DFT results

WC gives monoclinic PtPdMn$_2$ (C2/m) (remark: not the ground state) a calculated band gap of 0.00 eV.
PBE gives hexagonal ordered Ta$_{0.5}$Nb$_{0.5}$C (P$\bar{6}$) (+3% biaxial strain parallel to (0001)) a density of states within about 0.4 eV of the Fermi level of 0.552 states/eV per atom.
PBE gives a two-dimensional structure of AlIn$_4$GaTe$_3$Se$_3$ (ε$_{biax}$ = +0.75% in plane) a hole mass (harmonic mean over directions) of 2.409 m_e, an energy relative to the unstrained cell of 0.831 meV/atom and a mean in-plane stress, positive in tension of 0.462 N/m.
PBE gives monoclinic Co$_2$Ni$_2$GeSi$_3$ (Pm) a lattice constant a of 5.273 Å, a lattice constant b of 3.185 Å, a lattice constant c of 5.891 Å, a density of 6.582 g/cm³, a mean distance to the nearest neighbour of 2.294 Å and a β of the conventional cell of 90.36 °.
LAK gives hexagonal ordered Zr$_{0.5}$Ti$_{0.5}$As (P$\bar{6}$m2) (9% unlike-species pairs, P$\bar{6}$m2 ordering) a density of states within about 0.4 eV of the Fermi level of 0.403 states/eV per atom.
SevenNet-0 (machine-learned potential) gives trigonal ordered Hg$_{0.5}$Zn$_{0.5}$Se (P3m1) (lattice fixed to that of HgZnS$_2$) (remark: without LO-TO splitting) a highest zone-center phonon of 234 cm-1.
rev-vdW-DF2 predicts that hexagonal MoZrSe$_4$ (P$\bar{6}$m2) (-1% biaxial strain parallel to (0001)) (remark: without LO-TO splitting) has a highest zone-center phonon of 323 cm-1.
PBE+D3(BJ) predicts that hexagonal ordered W$_{0.25}$Mo$_{0.75}$Se$_2$ (P$\bar{6}$m2) (+1% strain along the [1$\bar{1}$00] axis, no transverse cell relaxation) has a lowest optical phonon at the zone centre (negative if imaginary) of 18.94 cm⁻¹ and a mean electronic relative permittivity of 14.00.
GW (G0W0@PBE) gives NbW2ReS8 (Pmm2) a calculated smallest direct gap of 1.751 eV.
PBEsol gives BaAl2ZrO6 (P21/m) (at 1.5 GPa) a calculated band gap of 2.21 eV.
PBEsol gives tetragonal RuCoAl$_2$ (P4/mmm) a formation energy of -0.62 eV/atom.
PET-OMat-S (machine-learned potential) gives monoclinic ordered InSe$_{0.5}$S$_{0.5}$ (Cm) (50% unlike-species pairs, Cm ordering) (remark: doubtful: it includes the strain energy of another functional's geometry) an energy relative to the Cm order with 39% unlike pairs of -1.352 meV/atom.